Calculated properties

NiMoSi [P-62m] (at 3 GPa) was studied in optB88-vdW, where its DOS near E<sub>F</sub> (about ±0.2 eV) equals 0.912 states/eV per atom. MoReS<sub>2</sub>Se<sub>2</sub> [P3m1, #156] was studied in LDA, where its DOS near E<sub>F</sub> (about ±0.2 eV) equals 0.446 states/eV per atom. Within r2SCAN, ordered Pd<sub>2</sub>Si<sub>0.5</sub>Ge<sub>0.5</sub> [P-6m2, #187] is found to have a DOS near E<sub>F</sub> (about ±0.2 eV) of 0.435 states/eV per atom. LiMg<sub>2</sub>Zn [Fm-3m, #225] was studied in PBE, where its DOS near E<sub>F</sub> (about ±0.2 eV) equals 0.258 states/eV per atom and its average v<sub>F</sub> equals 10.90 10⁵ m/s. CrS<sub>4</sub>Ta [P-6m2, #187] (with the lattice vectors of CrTaSe<sub>4</sub>) was studied in rev-vdW-DF2, where its DOS near E<sub>F</sub> (about ±0.2 eV) equals 0.578 states/eV per atom, its DOS spin polarization near E<sub>F</sub> equals 9.60 % and its largest local magnetic moment (spin contribution) equals 0.139 Bohr magnetons. Within WC, Fe<sub>3</sub>Mn [P4/mmm, #123] is found to have a DOS near E<sub>F</sub> (about ±0.2 eV) of 1.015 states/eV per atom, an average v<sub>F</sub> of 2.412 10⁵ m/s, a DOS spin polarization near E<sub>F</sub> of 42.06 % and a largest local magnetic moment (spin contribution) of 2.258 Bohr magnetons. Within PBEsol, Hf2N [P42/mnm] (at 16 GPa) is found to have a DOS near E<sub>F</sub> (about ±0.2 eV) of 0.411 states/eV per atom. ordered Al<sub>0.5</sub>InGa<sub>0.5</sub>NAs [P2, #3] was studied in PBE, where its DOS near E<sub>F</sub> (about ±0.2 eV) equals 0.153 states/eV per atom. PtNiSi2 [Pmn21] (-1.6% biaxial strain in the (100) plane) was studied in revPBE, where its DOS near E<sub>F</sub> (about ±0.2 eV) equals 0.274 states/eV per atom. Within optB88-vdW, As<sub>2</sub>Cl<sub>2</sub>NbY [P-6m2, #187] is found to have a DOS near E<sub>F</sub> (about ±0.2 eV) of 0.752 states/eV per atom. Within PBE, Li3In2 [R-3m] is found to have a DOS near E<sub>F</sub> (about ±0.2 eV) of 0.215 states/eV per atom, a Drude plasma energy ħω_p averaged over directions of 5.341 eV, an in-plane Drude plasma frequency of 5.709 eV, a Drude ħω_p (c-axis component) of 4.514 eV, an orientation-averaged ρλ product of 17.09 10⁻¹⁶ Ω m² and an in-plane ρ<sub>0</sub> × λ (⊥ c) of 15.09 10⁻¹⁶ Ω m². AgGaO2 [P3m1] was studied in PBE+D3(BJ) (remark: doubtful), where its DOS near E<sub>F</sub> (about ±0.2 eV) equals 0.140 states/eV per atom.